DFT results

## a single Na adatom on monolayer 1T-PtS2
r2SCAN+rVV10 results
remark: may depend on the cell and k-mesh
shortest distance to an S atom at the most stable adsorption site: 2.79 angstrom
height above the topmost atom of the clean surface at the most stable adsorption site: 1.94 angstrom
Bader charge at the preferred adsorption site: 0.89 e
absolute Hirshfeld spin moment of the adatom at its most stable site: 0.01 μB